First-principles data

Ca4GeTe3Se2 (P1) by optB88-vdW (remark: doubtful: it includes the strain energy of another functional's geometry) → enthalpy of formation -1.6 eV/atom
Ti2Co, (001) film, about 10 Å thick ({100} on the underlying cubic axes), with Nb for the outermost Ti by HSE12s → calculated electronic band gap 0.0 eV